Within r2SCAN with HSE06 band edges, iridium monosilicide on an indium arsenide (100) substrate (remark: this method failed a lab check: a barrier's change between two contacts on one III–V crystal; this method failed a lab check: a barrier's change between two nitrides or other such compounds on Si or Ge) is found to have an electron barrier of -0.72 eV and a hole barrier of 0.97 eV.
the hexagonal Zr$_{5}$Ge$_{3}$(0001)/rhombohedral KYS$_{2}$(0001) interface was studied in r2SCAN+rVV10, where its shortest distance across equals 2.62 Å and its interface dipole equals 2.54 eV.
Within r2SCAN+rVV10, I41md NbAs(103) on Pnma Ni3B(011) is found to have a work of separation of 3.11 J/m², a shortest distance across of 2.22 Å and a contact potential of 0.01 eV.
the cubic HoTl(110)/orthorhombic bismuth trifluoride (010) interface was studied in r2SCAN+rVV10 (remark: this method failed a lab check: work of separation), where its work of separation equals 2.17 J/m².
Within r2SCAN+rVV10, the tetragonal Zr$_{9}$S$_{2}$(001)/tetragonal Cu$_{2}$HgSiTe$_{4}$(001) interface is found to have a shortest distance across of 2.54 Å and an interface dipole of -0.89 eV.
the hafnium oxide (010) (Pbca)/bcc tantalum(100) interface was studied in r2SCAN+rVV10 (remark: an idealized interface; this method failed its lab check), where its inverse interface capacitance with relaxed ions equals -0.6 m²/F and its added equivalent oxide thickness with relaxed ions equals -0.2 Å.
Within DFT-r2SCAN, zirconium monosilicide on a Cd$_{2}$SeTe(001) substrate is found to have an interface energy of 0.16 J/m².
Within r2SCAN+rVV10, the cubic holmium monotelluride (100)/C15 NdPt$_{2}$(100) interface is found to have a work of separation of 1.91 J/m², a shortest distance across of 2.64 Å and a contact potential of -0.96 eV.
a film of PbTa on amorphous hafnium oxide was studied in DFT-r2SCAN (remark: a learned potential made the glass), where its work function of the parted electrode equals 4.126 eV and its unrelaxed work of separation equals 0.318 J/m².
I4/mcm Fe2B(101) on I4/m Nb5Se4(100) was studied in r2SCAN+rVV10, where its work of separation equals 1.92 J/m², its shortest distance across equals 2.30 Å and its contact potential equals 0.13 eV.
Within r2SCAN+rVV10, Pm-3m ZrRu(100) on P42/mnm RuIn3(100) (remark: this method failed a lab check: work of separation) is found to have a work of separation of 3.47 J/m².
Within r2SCAN+rVV10, the cubic YMg(110)/orthorhombic phosphorus(010) interface is found to have a shortest distance across of 2.76 Å and an interface dipole of -0.73 eV.
Within DFT-r2SCAN, hafnium on an In$_{2}$AsP(001) substrate is found to have an interface energy of -1.00 J/m².
Within DFT-r2SCAN, interfacial H interstitial, NiSi(212) on Si(001) (1.69×10¹⁴ per cm²) (remark: a nearly equal site gives another shift; the contact is strongly strained; an idealized interface; this method failed its lab check) is found to have a segregation energy (from the interior of Si) of -1.42 eV, a segregation energy (from the interior of NiSi) of -0.72 eV and a partition energy (inside NiSi less inside Si) of -0.70 eV.
Within DFT-r2SCAN, gallium nitride covered by amorphous Hf$_{0.7}$B$_{0.3}$O$_{1.59}$N$_{0.18}$ (remark: a learned potential made the glass) is found to have an insulator density of 7.428 g/cm³ and an insulator's optical permittivity of 3.824.
Within HSE06 + spin-orbit coupling, a Cd$_{0.6875}$Hg$_{0.3125}$Se/zinc telluride heterostructure on a (001) CdSe$_{0.875}$Te$_{0.125}$ substrate is found to have an electron barrier from the first layer into the second of 1.611 eV, a hole barrier from the first layer into the second of -0.509 eV, a computed first layer's gap of 0.787 eV and a computed second layer's gap of 1.889 eV.
Within r2SCAN+rVV10, the tetragonal Ba$_{4}$Sb$_{2}$O(001)/cubic indium phosphide (100) interface is found to have a work of separation of 0.89 J/m², a shortest distance across of 2.80 Å and an interface dipole of -0.96 eV.
Within r2SCAN with hybrid band edges, gallium nitride covered by amorphous La$_{0.7}$Mg$_{0.3}$O$_{1.35}$ (remark: a learned potential made the glass) is found to have a hole barrier of 0.594 eV.
the orthorhombic Y$_{4}$C$_{5}$(010)/monoclinic zirconium triselenide (001) interface was studied in r2SCAN+rVV10, where its shortest distance across equals 2.77 Å and its interface dipole equals -1.65 eV.
Al0.75Ga0.25As0.375Sb0.625/In0.6875Al0.3125As on InP(001) was studied in HSE06 + spin-orbit coupling, where its electron barrier from the first layer into the second equals -0.730 eV, its hole barrier from the first layer into the second equals 0.324 eV, its computed first layer's gap equals 1.409 eV and its computed second layer's gap equals 1.003 eV.
an Al$_{0.8125}$Ga$_{0.1875}$As$_{0.625}$P$_{0.375}$/germanium heterostructure on a (110) Ge substrate was studied in HSE06 + spin-orbit coupling (remark: this method failed a lab check: barrier for electrons), where its electron barrier from the first layer into the second equals -0.017 eV.
Within DFT-r2SCAN, ScNi$_{2}$ on a c-BN(001) substrate is found to have an interface energy of 2.70 J/m².
Within r2SCAN+rVV10, the hexagonal Ti$_{2}$AlC(0001)/tetragonal titanium hydride (101) interface is found to have a work of separation of 3.88 J/m², a shortest distance across of 1.90 Å and a contact potential of 0.63 eV.
Within r2SCAN+rVV10, F-43m CdSe(110) on P63mc BeO(11-20) is found to have a work of separation of 0.21 J/m², a shortest distance across of 2.77 Å and an interface dipole of 0.04 eV.